Simulation summary

| formula | symmetry | theory | result |
|---|---|---|---|
| Ba₃Mo₂O₉ | #167 | r2SCAN | energy of the self-trapped electron level below the conduction band edge 1.50 eV; self-trapping energy EST for electrons 0.57 eV; small electron polaron binding energy on a metal or metalloid site 0.57 eV |
| K₂Te₂O₅ | #14 | r2SCAN | energy of the self-trapped electron level below the conduction band edge 3.21 eV; self-trapping energy EST for electrons 1.17 eV; Te-centered electron polaron level depth 3.21 eV |
| ordered Ge₀.₂₅Si₀.₇₅O₂ | #71 | r2SCAN | energy of the self-trapped electron level below the conduction band edge 1.88 eV; self-trapping energy EST for electrons 0.24 eV; small electron polaron binding energy on a metal or metalloid site 0.24 eV |
| TbAl₃(BO₃)₄ | #155 | r2SCAN | energy of the self-trapped electron level below the conduction band edge 3.61 eV; self-trapping energy EST for electrons 1.19 eV |
| NdVO₄ | #141 | r2SCAN | energy of the self-trapped electron level below the conduction band edge 1.10 eV; self-trapping energy EST for electrons 0.32 eV |
| SiBr3F | Pnma | r²SCAN+rVV10 | energy of the self-trapped electron level below the conduction band edge 2.70 eV; self-trapping energy EST for electrons 1.01 eV; small electron polaron binding energy on a metal or metalloid site 1.01 eV |
| PbTi₃O₇ | #11 | r2SCAN | energy of the self-trapped electron level below the conduction band edge 0.68 eV; self-trapping energy EST for electrons 0.26 eV; small electron polaron binding energy on a metal or metalloid site 0.26 eV |
| La₃SnO₆ | #148 | r2SCAN | energy of the self-trapped electron level below the conduction band edge 2.41 eV; self-trapping energy EST for electrons 1.33 eV; Sn-centered electron polaron level depth 2.41 eV |
| K₂ZrO₃ | #62 | r2SCAN | energy of the self-trapped electron level below the conduction band edge 1.01 eV; self-trapping energy EST for electrons 0.02 eV; small electron polaron binding energy on a metal or metalloid site 0.02 eV |
| tetragonal LaVO₄ | #141 | r2SCAN | energy of the self-trapped electron level below the conduction band edge 1.37 eV; self-trapping energy EST for electrons 0.42 eV; small electron polaron binding energy on a metal or metalloid site 0.42 eV |
| BaTi₂O₅ | #5 | r2SCAN | energy of the self-trapped electron level below the conduction band edge 0.89 eV; self-trapping energy EST for electrons 0.25 eV; Ti-centered electron polaron level depth 0.89 eV |
| Mg₃WO₆ | #14 | r²SCAN+rVV10 | energy of the self-trapped electron level below the conduction band edge 1.65 eV; self-trapping energy EST for electrons 0.63 eV; small electron polaron binding energy on a metal or metalloid site 0.63 eV |
| beta-BiNbO₄ | - | r2SCAN | energy of the self-trapped electron level below the conduction band edge 0.79 eV; self-trapping energy EST for electrons 0.24 eV; Bi-centered electron polaron level depth 0.00 eV |
| Tl₂MoO₄ | #5 | r2SCAN | energy of the self-trapped electron level below the conduction band edge 1.69 eV; self-trapping energy EST for electrons 0.60 eV |
| ilmenite-type CdTiO₃ | - | r2SCAN | energy of the self-trapped electron level below the conduction band edge 0.81 eV; self-trapping energy EST for electrons 0.22 eV; Ti-centered electron polaron level depth 0.81 eV |
| monazite-type YPO₄ | - | r2SCAN | energy of the self-trapped electron level below the conduction band edge 1.73 eV; self-trapping energy EST for electrons 0.70 eV |